Q: What does DFT-PBEsol give for a magnesium interstitial (Mg_i) in GaN (defect charge of +2)?
A: The distance from Mg to Ga (the 4th to 6th nearest Ga) is 2.57 Å and the stretching force constant between Mg and Ga (the 4th to 6th nearest Ga) is 5.0 eV/Å².